{"formula": "tetragonal ZrTi3NbN5", "sg": "No. 107", "case": "(001) plane strained biaxially by -1.2%", "xc": "DFT-PBEsol", "average volume per atom [A^3/atom]": 10.0}
{"formula": "monoclinic SnSiO4", "sg": "No. 3", "xc": "MACE-MPA-0 (machine-learned potential)", "average volume per atom [A^3/atom]": 14.8}
{"formula": "orthorhombic MnRuCo2Ni4", "sg": "No. 25", "xc": "AM05", "magnetic moment per atom [μB/atom]": 0.81}
{"formula": "trigonal Hf3V2", "sg": "No. 156", "xc": "DFT-PBEsol", "average volume per atom [A^3/atom]": 18.6}
{"formula": "K2TaNbO6", "sg": "P4mm", "case": "+0.75% uniaxial strain along [100]", "xc": "HSE06@PBE", "calculated band gap Eg [eV]": 3.45, "experimental value": "unstrained KTa0.5Nb0.5O3 (alloy): band gap = 3.6 eV"}
{"formula": "tetragonal Na4CdTl3", "sg": "No. 115", "xc": "DFT-PBEsol", "remark": "doubtful", "electronic DOS in a window of about ±0.2 eV centered on the Fermi energy [states/eV per atom]": 0.248}
{"formula": "monoclinic Ge3Si3N8", "sg": "No. 9", "case": "(100) plane strained biaxially by +1%", "xc": "HSE06@PBE", "calculated band gap Eg [eV]": 4.48}
{"formula": "tetragonal Cr2Nb2C3", "sg": "No. 139", "xc": "DFT-r2SCAN", "electronic DOS in a window of about ±0.2 eV centered on the Fermi energy [states/eV per atom]": 0.558, "spin polarisation in the vicinity of the Fermi level [%]": 21.51, "largest atomic spin magnetic moment [μB]": 1.957}